Computed values

- amorphous HfO2 with 6.7 OH per nm², octylphosphonic acid adsorbed, 2.39 nm² cell: transition-state theory on ωB97M-V//r²SCAN+rVV10 (remark: not checked against measurements; one patch of a glass that a learned potential made) Arrhenius activation energy of molecular desorption (250 °C) 2.30 eV, log10 of the rate constant of molecular desorption in s⁻¹ (150 °C) -5.2, log10 of the rate constant of molecular desorption in s⁻¹ (250 °C) 0.1, log10 of the rate constant of molecular desorption in s⁻¹ (350 °C) 3.6, log10 of the rate constant of molecular desorption in s⁻¹ (450 °C) 6.2
- bare Ru(0001), reaction CCTBA → Co2(CO)5(C6H10)* + CO* (CCTBA = dicobalt hexacarbonyl tert-butylacetylene) at a full inhibitor layer of aniline (bound by aniline → C6H6N* + ½ H2; 1.9 per nm²), 1.57 nm² cell, gas at 10 Pa: transition-state theory on rev-vdW-DF2//r²SCAN+rVV10 (remark: not checked against measurements; from a constrained structure, not a true saddle; other bonds change too; the top may be a constrained point on the way into the layer; with estimated vibrations) log10 of the net rate per site in s⁻¹, ignoring competing reactions (150 °C) 4.1, log10 of the net rate per site in s⁻¹, ignoring competing reactions (250 °C) 3.0, log10 of the net rate per site in s⁻¹, ignoring competing reactions (350 °C) 1.7
- clean Cu(111) surface, reaction [C6H6N]* + CoCp(CO)2 → C5H5* + [C6H6N]Co(CO)2 (CoCp(CO)2 = dicarbonyl(cyclopentadienyl)cobalt) at a full inhibitor layer of aniline (bound by aniline → C6H6N* + ½ H2; 5.4 per nm²), 1.48 nm² cell: r²SCAN+rVV10 (remark: not checked against measurements; the top may be a constrained point on the way into the layer) transition-state energy (relative to the separated reactants) 5.90 eV
- clean W(110) surface, reaction [C6H6N]* + WF6 → F* + [C6H6N]WF5* at a full inhibitor layer of aniline (bound by aniline → C6H6N* + ½ H2; 2.7 per nm²), 1.48 nm² cell, gas at 10 Pa: transition-state theory on rev-vdW-DF2//r²SCAN+rVV10 (remark: not checked against measurements; from a constrained structure, not a true saddle; with estimated vibrations) log10 of the reverse rate constant in s⁻¹ (400 °C) 5.6